First-principles data

crystal & case & functional & remark & result \\
\hline
K(110) on Ta2O5(100) (B-type pentoxide structure) & - & r2SCAN+rVV10 & - & interfacial distance 1.79 angstrom \\
cubic BaS (100) on tetragonal Bi₂OS₂ (001) & - & r2SCAN+rVV10 & - & work of interfacial separation 0.39 J m-2; shortest distance across the interface 3.36 angstrom; interface dipole barrier -0.64 eV \\
cubic LaCd (111) on monoclinic Nb₂O₅ (100) & - & r2SCAN+rVV10 & this method failed a lab check: work of separation & work of interfacial separation 1.96 J m-2 \\
crystalline MoVN2 on amorphous Al2O3 with 7 O/nm² between them & - & r2SCAN & a learned potential made the glass; this method failed its lab check & effective metal work function 6.075 eV \\
VGe₂ deposited on ZnO (0001) & - & r2SCAN & - & interface energy 0.95 J m-2 \\
WP₂ deposited on GaN (0001) & - & r2SCAN with HSE06 band edges & this method failed its lab check & n-type SBH 0.87 eV; p-type SBH 2.29 eV \\
Sb_Si substitutional defect at the interface of beta-Si₃N₄ on Si(111) & 1.95×10¹⁴ per cm² & HSE06 & a nearly equal site gives another shift; an idealized interface; this method failed its lab check & impurity energy at the interface relative to the Si interior -0.49 eV; segregation energy from bulk β-Si₃N₄ -6.08 eV; ΔE(Si → β-Si₃N₄) for the dopant, bulk to bulk 5.60 eV; electron potential energy step due to the dopant, Si₃N₄ side minus Si side 0.00 eV \\
interface between crystalline Tl and a-ZrO₂, with 2 interfacial O atoms per nm² & - & r2SCAN & a learned potential made the glass & vacuum work function of the electrode cleaved from the insulator 4.551 eV; unrelaxed W_sep 2.037 J m-2 \\
4H-SiC with an a-Si₀.₈Ge₀.₂O₁.₇₁N₀.₁₉ overlayer & - & r2SCAN & a learned potential made the glass & insulator mass density ρ 2.567 g/cm3; insulator ε_∞ 2.360 \\
I41/a AgTcO4(112) on C2/c Ta2O5(111) & - & r2SCAN+rVV10 with HSE06 band edges & - & valence-band offset (AgTcO₄ minus Ta₂O₅) -0.10 eV; conduction-band offset (AgTcO₄ minus Ta₂O₅) -2.27 eV \\
AlAs0.5P0.5/GaP on GaP(001) & - & HSE06+SOC & - & conduction-band offset (GaP minus AlAs₀.₅P₀.₅) 0.566 eV; valence-band offset (AlAs₀.₅P₀.₅ minus GaP) -0.199 eV; calculated band gap of AlAs₀.₅P₀.₅ 1.852 eV; calculated band gap of GaP 2.218 eV \\
cubic InP (110) on a tetragonal AlGaAs₂ (100) [zincblende (110)] substrate, fit 3 & - & r2SCAN+rVV10 & this method missed its lab check & valence-band offset (InP minus AlGaAs₂) -0.10 eV; conduction-band offset (InP minus AlGaAs₂) -0.42 eV \\
Pt₂Ga₃ deposited on AlSb (110) & - & r2SCAN with HSE06 band edges & this method failed its lab check & n-type SBH 1.09 eV; p-type SBH 0.48 eV \\
marcasite-type CuSe₂ (010) on monoclinic HgCdO₂ (010) & - & r2SCAN+rVV10 & this method failed a lab check: work of separation & work of interfacial separation 0.65 J m-2 \\
tetragonal NbP (101) on cubic ZnAl₂O₄ (110) & - & r2SCAN+rVV10 & this method failed a lab check: work of separation & work of interfacial separation 1.81 J m-2 \\
Rh(111) on YPO4(100) (zircon structure) & - & r2SCAN+rVV10 & - & interfacial distance 2.10 angstrom \\